{"formula": "InBiS", "sg": "C2/m, #12", "case": "2D slab, 5 layers", "xc": "MS-PBEl", "electron affinity [eV]": 3.86}
{"formula": "L21 MnCo2Al(110) slab", "case": "8.0 Å film", "xc": "HSE06 hybrid DFT", "net moment [μB/atom]": 1.60}
{"formula": "ThCd2", "sg": "P6/mmm", "xc": "r2SCAN meta-GGA", "volume [Å³/atom]": 25.4}
{"formula": "ScAlO3", "case": "(010) film, about 8 Å thick (on the ordered crystal's own axes), with Y for the outermost Sc", "xc": "DFT (PBEsol)", "calculated band gap [eV]": 3.33}
{"formula": "PBr5", "sg": "Pbcm", "case": "(010) surface, 8.8 Å film", "xc": "WC", "remark": "doubtful: it includes the strain energy of another functional's geometry", "surface energy [J/m2]": 0.07}
{"formula": "ordered MgSiP1.5As0.5", "sg": "C2, #5", "case": "As-site Sb (Sb_As), 1 in 8", "xc": "r2SCAN meta-GGA", "substitution energy [eV]": 0.93}
{"formula": "Cu2ZnSiS2Te2", "sg": "C2", "case": "Se substituting for S, 1 in 8", "xc": "DFT-LDA", "remark": "doubtful: it includes the strain energy of another functional's geometry", "substitution energy [eV]": 0.58}
{"formula": "Sr9In3O2", "sg": "P-3m1, #164", "case": "Sr-site Ba (Ba_Sr) (12-fold site), 1 in 18", "xc": "r2SCAN meta-GGA", "substitution energy [eV]": 0.10}
{"formula": "Sr4GeS5", "sg": "I4", "xc": "HSE06 hybrid DFT", "lattice constant a [Å]": 9.400, "lattice constant c [Å]": 5.998}
{"formula": "Hg2ZnTe3", "sg": "I-4m2", "case": "P substituting for Te (next to 4 Hg), 1 in 15", "xc": "N12", "substitution energy [eV]": 1.17}
{"formula": "Sc4GeTe3", "sg": "Cmmm, #65", "case": "Ge-site As (As_Ge), 1 in 4", "xc": "DFT-LDA", "density of states within about 0.4 eV of the Fermi level [states/eV per atom]": 0.540}
{"formula": "AuCu4(010) slab", "sg": "Immm, #71", "case": "5.3 Å film", "xc": "r2SCAN+D4", "surface energy [J/m2]": 1.83, "experiment": "Cu0.8Au0.2 (alloy): mean surface energy = 1.16 J/m² (1123 K)"}
{"formula": "Ta4NbW", "sg": "P4/mmm", "case": "(110) surface, 9.2 Å film", "xc": "r2SCAN+SOC", "surface energy [J/m2]": 2.62}
{"formula": "In3Ga3As2Sb4", "sg": "Cm", "xc": "SevenNet-l3i5 (machine-learned potential)", "bulk modulus [GPa]": 40}
{"formula": "NbTi2SiC4", "sg": "Pm, #6", "xc": "r2SCAN meta-GGA", "remark": "doubtful: the cells may differ in a second way, such as a distortion that only some of them made, so their differences needn't come from the stated change", "density [g/cm³]": 4.689, "mean distance to the nearest neighbour [Å]": 1.965, "β of the conventional cell [°]": 91.08, "mean distance from Nb to its 4 nearest neighbours [Å]": 2.148}
{"formula": "ordered In0.375Ga0.125Al0.5Sb0.125As0.875", "sg": "Pm, #6", "xc": "HSE06 hybrid DFT", "energy of formation [eV/atom]": -0.44}
{"formula": "Ca2Rh4InSb3", "sg": "C222, #21", "case": "Sb-site Cd (Cd_Sb) (5-fold site), 1 in 9", "xc": "r2SCAN+SOC", "density of states within about 0.4 eV of the Fermi level [states/eV per atom]": 0.545}
{"formula": "Y2AuSi2", "case": "(100) thin film, about 10 Å thick (on the ordered crystal's own axes), with La for the outermost Y", "xc": "r2SCAN meta-GGA", "calculated band gap [eV]": 0.00}
{"formula": "Nb3IrPt2", "sg": "P4/mmm", "xc": "r2SCAN+SOC", "remark": "doubtful: it includes the strain energy of another functional's geometry", "energy of formation [eV/atom]": -0.68}
{"formula": "BaCdOPo", "sg": "P63mc", "case": "(11-20) surface, 6.7 Å film", "xc": "r2SCAN meta-GGA", "electron affinity [eV]": 2.62}
{"formula": "Sc4Ru2ZnGa", "sg": "R-3m", "xc": "HSE06 hybrid DFT", "density of states within about 0.2 eV of the Fermi level [states/eV per atom]": 0.420}
{"formula": "BaMg2Ga6", "sg": "Immm", "case": "(100) surface, 4.3 Å film", "xc": "r2SCAN meta-GGA", "density of states within about 0.2 eV of the Fermi level [states/eV per atom]": 0.308}
{"formula": "ScPd6PbGe", "sg": "P-6", "xc": "DFT (PBEsol)", "calculated band gap [eV]": 0.00}
{"formula": "InSbGeTe4", "sg": "R3m", "case": "sheet, 2 layers", "xc": "rev-vdW-DF2", "remark": "doubtful", "electron affinity [eV]": 5.34}